Computed values

## Cu3SbS3 in P212121
HSE06 results
calculated electronic band gap: 1.87 eV
lab value: Cu3SbS3 (phase not stated): band gap 1.83 eV (approximate value)

## Ca3 Cu2 O5 in Immm, #71
r²SCAN+U results
K_0: 128 GPa

## O4 Sb1 Tm1 in P-1, #2
r²SCAN results
mass per unit volume: 8.09 g cm⁻³
energy relative to competing phases: -93 meV atom⁻¹

## Ag1 Ba1 Te3 Y1 in Cmcm, #63
r²SCAN+rVV10 results
net magnetic moment μ: 0.00 μ_B/atom

## Mg1 Se1 Te1 Zn1 in R3m, #160
HSE06 results
net magnetic moment μ: 0.00 μ_B/atom

## Bi8 Cu3 La4 in P-4m2, #115
r²SCAN results
net magnetic moment μ: 0.00 μ_B/atom

## C2 V5 in C2/c, #15
r²SCAN results
spectral bandwidth of optical hyperbolicity: 0.00 eV
C* value in CIELAB colour space: 1
L* value: 80
a* (+ red, − green): 1
b*: 0.4
lowest of the three principal plasma energies: 1.66 eV

## Ni3Sn4 in C2/m
r²SCAN results
calculated electronic band gap: 0.00 eV
lab value: band gap 0 eV (metallic, no gap)

## CaB2O4 in Pbcn, (001) surface
r²SCAN results
ionisation energy: 6.49 eV

## Al2 S2 Se1 in I4_1md, #109
r²SCAN+rVV10 results
hydrostatic piezoelectric charge coefficient: 1.7 pC/N
minimum principal strain per unit electric field along the polar axis: -2.2 pC/N
maximum shear piezoelectric coefficient: 5.1 pC/N
maximum thickness-shear mode (TSM) coupling k²: 1.2 %

## Ce2 Cu2 Mg1 in P4/mbm, #127
r²SCAN results
remark: the magnetic order is undecided
net magnetic moment μ: 0.00 μ_B/atom

## B2 Bi2 Rh6 Sn3 in P-62m, #189
r²SCAN results
V/N: 17.5 A^3/atom

## H1 I1 S1 Sr1 in Pnma, #62
HSE06+D3 results
V/N: 24.8 A^3/atom

## BaTeS3 in Pnma
derived from AMSET without the carriers' screening of phonons (r²SCAN's bands fitted to HSE06's, with spin-orbit coupling), and from the phonons' Boltzmann equation (r²SCAN) results
figure of merit zT at 600 K and optimal electron doping, with κ_l scaled from its 300 K value: 0.365

## La1 O4 Y1 in Cm, #8
HSE06 results
net magnetic moment μ: 0.00 μ_B/atom

## Ga1 Pd1 Y1 in Pnma, #62
r²SCAN results
lowest optical phonon frequency ω_opt(Γ): 57 1/cm
maximum phonon frequency ω_max at the Gamma point (no NAC): 208 1/cm

## wurtsalt ZnZrN2 in P3m1, #156
an optimally tuned hybrid with spin-orbit coupling results
calculated electronic band gap: 3.12 eV

## Ba2 O6 Te1 Zn1 in C2/m, #12
r²SCANh results
static dielectric constant κ: 17.8

## As1 Ga1 S1 Zn1 in R3m, #160
HSE06 results
minimum direct CB1–CB2 splitting near the CBM (HSE06, up to 5 eV): 0.62 eV

## Mo9NiSi6 in I-42m
r²SCAN+rVV10 results
K_0: 256 GPa

## S1 Sb3 Sc4 in Cmmm, #65
r²SCAN+rVV10 results
net magnetic moment μ: 0.00 μ_B/atom

## cementite (Fe3C) in Pnma, (110) surface
r²SCAN results
surface formation energy: 2.26 J m⁻²

## Cu3 S4 Ti1 in P-43m, #215
r²SCAN results
calculated electronic band gap: 0.00 eV

## MnP-type PtGe
r²SCAN results
shear modulus μ: 63 GPa
Young's modulus E: 167 GPa